Simulation summary

With optB88-vdW//rev-vdW-DF2, we obtain for the dissociation of adsorbed HCHO into adsorbed CH₂ and O on CO-precovered Ru(0001) (9.8 CO per nm²) (1.02 nm² cell) (remark: the same calculation in rev-vdW-DF2 missed its lab check on clean surfaces' barriers) an activation barrier relative to the adsorbed reactant of 1.13 eV, an ETS − E(separately adsorbed products) of 1.76 eV and a transition-state energy relative to that on the clean surface, both referenced to the gas phase of 0.49 eV.

With rev-vdW-DF2, we obtain for the reaction CH3* → CH2* + H* on Si-terminated C54-TiSi2(111) precovered with 10.3 CH3 per nm² (1.36 nm² cell) (remark: this method missed its lab check on clean surfaces' barriers; the surface itself rearranges; the layer rearranges into a lower form than its reference; the layer has a lower arrangement that the search missed; counts from the reactant's rearranged layer; may include a further rebuilding of the surface) an activation barrier relative to the adsorbed reactant of 0.91 eV.

With rev-vdW-DF2, we obtain for the surface reaction MoF₆_ads → MoF₅_ads + F_ads on Mo(321) with 16.2 × 10¹⁴ cm⁻² of preadsorbed B (1.11 nm² cell) (remark: this method missed its lab check on clean surfaces' barriers; the surface itself rearranges; the search may have missed a lower arrangement of the layer; DFT didn't follow the whole path) an activation barrier relative to the adsorbed reactant of 0.98 eV and a transition-state energy relative to the gas-phase reactant of -1.02 eV.

With rev-vdW-DF2, we obtain for cyclo[CCH₂CHCHCCHCHCH]* → cyclo[CCHCHCHCCHCHCH]* + H* on Rh(100) (remark: this method missed its lab check) an activation barrier relative to the adsorbed reactant of 0.51 eV.

With RPBE//rev-vdW-DF2, we obtain for the splitting of Co(CO)₃(NO)* into Co(CO)₃* and NO* on the silicon-terminated (111) face of CoSi₂ already carrying 5.4 adsorbed cobalt atoms per square nanometer (1.12 nm² cell) (remark: an adsorbed state may be short-lived; it may split as it lands) an activation barrier relative to the adsorbed reactant of 0.54 eV.

With r²SCAN+rVV10//rev-vdW-DF2, we obtain for the reaction Hf(NH2)Br2* → Hf(NH)Br2* + H* on Hf/N-terminated HfN(100) (remark: the same calculation in rev-vdW-DF2 missed its lab check; the barrier may be too low, as DFT didn't follow the whole path) an activation barrier relative to the adsorbed reactant of 0.67 eV.

Calculations on the reaction SiH2Cl2* → SiHCl2* + H* on Ni/Si-terminated NiSi(111) precovered with 2.6 PF3 per nm² (1.16 nm² cell) with RPBE//rev-vdW-DF2 (remark: the barrier may be too high, as the path starts above the reactants' lowest state; the layer rearranges into a higher form than its reference, and a lower one may exist; the reactant is unbound in this method, so this means little) yield an activation barrier relative to the adsorbed reactant of 1.12 eV.

With RPBE//rev-vdW-DF2, we obtain for the reaction H₂* → 2 H* on Co/Si-terminated CoSi(100) precovered with 8.5 Cl per nm² (1.17 nm² cell) (remark: the surface itself rearranges; the reactant is unbound in this method, so this means little) an activation barrier relative to the adsorbed reactant of 0.19 eV.

With RPBE//rev-vdW-DF2, we obtain for the reaction CH3CH(CH3)OH* → CH3CH(CH3)O* + H* on Ir(111) precovered with 7.8 Cl per nm² (1.03 nm² cell) (remark: the layer rearranges into a higher form than its reference, and a lower one may exist; the barrier may be too high, as the path starts above the reactants' lowest state; the search may have missed a lower arrangement of the layer; the reactant is unbound in this method, so this means little) an activation barrier relative to the adsorbed reactant of 1.50 eV.

Calculations on the reaction Al(CH3)2ClF* → Al(CH3)ClF* + CH3* on Al-terminated D023-ZrAl3(110) with r²SCAN+rVV10//rev-vdW-DF2 (remark: the same calculation in rev-vdW-DF2 missed its lab check) yield an activation barrier relative to the adsorbed reactant of 0.90 eV.

With rev-vdW-DF2, we obtain for the reaction cyclo[CCCH₂CHCHCHCHCH₂]* → cyclo[CCCH₂CHCHCHCHCH]* + H* on Al/Cu-terminated θ-CuAl₂(101) (remark: this method missed its lab check) an activation barrier relative to the adsorbed reactant of 1.12 eV.

Calculations on the reaction ScCp2Cl* → ScCpCl* + (Cp)* on Al/Sc-terminated Al3Sc(111) precovered with 6.9 CH3 per nm² (2.03 nm² cell) with r²SCAN+rVV10//rev-vdW-DF2 (remark: the same calculation in rev-vdW-DF2 missed its lab check on clean surfaces' barriers; the barrier may be far too high, as the path may not begin at the reactant's lowest pose; DFT didn't follow the whole path) yield an activation barrier relative to the adsorbed reactant of 1.83 eV and a transition-state energy relative to the gas-phase reactant of 0.99 eV.

With optB88-vdW//rev-vdW-DF2, we obtain for the dissociation of adsorbed Rh(CH₂CHCH₂)(CO)₂ into adsorbed Rh(CO)₂ and CH₂CHCH₂ on the Al/Rh-terminated RhAl(110) surface already bearing 2.0 CH₂CHCH₂ per nm² (1.01 nm² cell) (remark: the same calculation in rev-vdW-DF2 missed its lab check on clean surfaces' barriers; the saddle has no imaginary mode on a rigid slab; the saddle is mainly another motion than the bond's breaking) an activation barrier relative to the adsorbed reactant of 0.68 eV, a transition-state energy relative to the gas-phase reactant of -2.11 eV and a transition-state energy relative to that on the clean surface, both referenced to the gas phase of 0.27 eV.

With r²SCAN+rVV10//rev-vdW-DF2, we obtain for dissociation of adsorbed SiCl₄ into adsorbed SiCl₃ and adsorbed Cl on Ni-terminated δ-Ni₂Si(100), axes ordered b < a < c, at a CO precoverage of 5.7 nm⁻² (1.05 nm² cell) (remark: the same calculation in rev-vdW-DF2 missed its lab check on clean surfaces' barriers; the layer rearranges into a higher form than its reference, and a lower one may exist) an activation barrier relative to the adsorbed reactant of 0.66 eV.

Calculations on the reaction cyclo[CH₂CH₂CH₂CH₂CH₂]* → cyclo[CH₂CH₂CH₂CH₂CH]* + H* on Al-terminated NiAl(100) with r²SCAN+rVV10//rev-vdW-DF2 (remark: the same calculation in rev-vdW-DF2 missed its lab check) yield an activation barrier relative to the adsorbed reactant of 0.82 eV and a transition-state energy relative to the gas-phase reactant of 0.43 eV.

With r²SCAN+rVV10//rev-vdW-DF2, we obtain for the reaction CH3C(CH2)OH* → CH3C(CH)OH* + H* on Al/Cu-terminated η2-CuAl(001) (axes b < c < a) (remark: the same calculation in rev-vdW-DF2 missed its lab check) an activation barrier relative to the adsorbed reactant of 1.66 eV and a transition-state energy relative to the gas-phase reactant of -0.13 eV.